Computed values

Calculations on RhCl(PF3)2* → RhCl(PF3)* + PF3* on Rh(211) precovered with 5.6 Al atoms/nm² (supercell area of 1.78 nm²) with harmonic transition-state theory on RPBE//rev-vdW-DF2 (remark: an adsorbed state may be short-lived; it may split as it lands; may be too fast, as any rise to the separated fragments isn't counted) yield a log10 k_f(200 °C) in s⁻¹ of 7.4, a log10 k_f(300 °C) in s⁻¹ of 8.3 and a log10 k_f(400 °C) in s⁻¹ of 9.0.